Calculations on Bi2Sn2Ni3 (space group C2/m) (-1.5% biaxial strain in the (001) plane) with GGA-PBEsol yield a density of electronic states g(E) within roughly 0.2 eV on either side of the Fermi level of 0.455 states/eV per atom, a strain energy of 3.974 meV atom⁻¹ and a direction-averaged in-plane stress σip (positive for tension) of -2.260 GPa.